Calculated properties

Within r2SCAN, BaHf4N6 [Cmcm] is found to have a shear modulus G of 110 GPa and an elastic modulus (E) of 278 GPa.

Zn2Ta2O7 [P-1] was studied in r2SCAN, where its average volume per atom equals 12.5 Å³ per atom.

Within r2SCAN, SmGaSb2 [C2221] (remark: 4f moments left out) is found to have a magnetic moment of 0.00 μB per atom.

Sn13O10F6 [C2/c] was studied in HSE06, where its calculated smallest valence-to-conduction band separation at the same k-point equals 3.06 eV and its calculated band gap including spin-orbit coupling equals 3.01 eV.

Within r2SCAN+U, ZnFeTi(PO4)3 [R3c] is found to have a bulk modulus B of 146 GPa.

Within r2SCAN, Gd3ONSe2 [C2/m] is found to have a formation energy of -2.51 eV per atom.

Within HSE06, Ga2TeS2 [I4_1md] is found to have a calculated electronic band gap of 3.05 eV.

Within the study of adsorption in HSE06+D4 (starting from r2SCAN's structures), a WIr2Zn(001) slab [P4/mmm] (slab: large) is found to have a HSE06-D4 adsorption energy of NH3 of -1.15 eV.